Simulation summary

r²SCAN predicts that LiCu2Si (space group Fm-3m) has an average Bader volume of Li of 2.9 Å^3, an average Bader volume of Cu of 13.8 Å^3 and an average Bader volume of Si of 15.9 Å^3.
r²SCAN gives clinosafflorite (cobalt diarsenide) a stiffness matrix element C46 of -29.7 GPa.
r²SCAN predicts that orthorhombic La6Sn2Ge (space group Amm2, orthorhombic) has a lanthanum 5d occupation number per atom of 2.2, an occupied La 5d band center relative to the Fermi level of -1.33 eV, a lanthanum 4f occupation number per atom of 0.1, an occupied La 4f band center relative to the Fermi level of -0.99 eV, a tin 5s occupation number per atom of 1.3 and an occupied Sn 5s band center relative to the Fermi level of -6.91 eV.
r²SCAN predicts that Ca2RhPdZn (space group Imm2) has a rhodium 4d occupation number per atom of 9.0, an occupied Rh 4d band center relative to the Fermi level of -1.82 eV, a palladium 4d occupation number per atom of 9.6, an occupied Pd 4d band center relative to the Fermi level of -3.03 eV, a zinc 3d occupation number per atom of 10 and an occupied Zn 3d band center relative to the Fermi level of -7.14 eV.
r2SCAN+U predicts that tetragonal Na2MnOsO6 (space group I4/m, tetragonal) has a computed energy gap including spin-orbit interaction of 0.00 eV.
r2SCAN+rVV10 gives Cs3ScU2Se6 (space group C2/m) a minimum Sc–Se interatomic distance of 2.78 Å, a minimum U–Se interatomic distance of 2.95 Å and a minimum Cs–Se interatomic distance of 3.53 Å.
r²SCAN predicts that tetragonal CrFe3Ir12 (space group P4/mmm, tetragonal) has a magnetic moment per atom of 0.2 μ_B/atom.
r²SCAN predicts that triclinic Y3Al2Ge4 (space group P-1, triclinic) has an yttrium 4d density of states at the Fermi energy per eV per yttrium atom of 0.53, an aluminum 3p density of states at the Fermi energy per eV per aluminum atom of 0.18, a germanium 4s density of states at the Fermi energy per eV per germanium atom of 0.056 and a germanium 4p density of states at the Fermi energy per eV per germanium atom of 0.25.